Calculated properties

[HSE06] Sr₂PbSb₂ (No. 36): calculated direct gap Eg,dir = 0.937 eV
[LDA] antimony oxychloride (SbOCl) (No. 129): calculated direct gap Eg,dir = 2.450 eV
[r²SCAN] In₂GaAlSe₄ (No. 82), constrained to the In₂GaAlS₄ lattice: calculated direct gap Eg,dir = 1.546 eV
[HSE06] Cd₂Hg₂S₃Se (No. 6), (010) plane strained biaxially by -2.25%, remaining dimensions unchanged: calculated direct gap Eg,dir = 1.063 eV, E_strained − E_unstrained = 11.87 meV atom⁻¹, mean in-plane normal stress in the tension-positive convention = -3.169 GPa
[HSE06] LiIn₅S₄Se₄ (No. 111), +2% [110] uniaxial strain, lateral dimensions fixed: calculated direct gap Eg,dir = 2.053 eV
[HSE06] stannite-type Cu₂ZnGeTe₄, (110) biaxial strain, ε = +0.5%: calculated direct gap Eg,dir = 0.456 eV
[HSE06] Pb₂Cd₃Se₃Te₂ (No. 160), constrained to the Hg₂Cd₃Se₃Te₂ lattice: calculated direct gap Eg,dir = 1.576 eV
[HSE06+D3] ruthenium tetroxide (RuO₄) (No. 121): calculated direct gap Eg,dir = 4.013 eV, arithmetic mean of the Voigt and Reuss shear moduli = 5.70 GPa, E_VRH = 14.09 GPa, elastic constant C11 = 18.72 GPa, elastic constant C12 = 0.61 GPa, elastic constant C13 = 6.40 GPa
[HSE06] PbInAsSe (R3m): calculated direct gap Eg,dir = 1.301 eV
[GGA-PBEsol] Cd₆HgS₇ (No. 160): calculated direct gap Eg,dir = 0.561 eV
[DD-r²SCANH] sodium lanthanum titanate (NaLaTi₂O₆) (No. 146): calculated direct gap Eg,dir = 4.131 eV
[GGA-PBEsol] ordered Si₀.₅Ge₀.₅C (No. 156), at 4 gigapascals: calculated direct gap Eg,dir = 3.153 eV
[HSEsol] Ca₅B₃O₉F (No. 8), applied [100]–[010] shear of +4.5%: calculated direct gap Eg,dir = 5.862 eV, median optical transition energy = 12.20 eV
[r²SCAN] Zn₄InAlO₇ (No. 194): calculated direct gap Eg,dir = 1.768 eV
[B3LYP] BiAs₃Se₆ (No. 11), (001) plane strained biaxially by +1.5%, remaining dimensions unchanged: calculated direct gap Eg,dir = 1.712 eV
[HSE06] KInF₃ (No. 148): calculated direct gap Eg,dir = 4.290 eV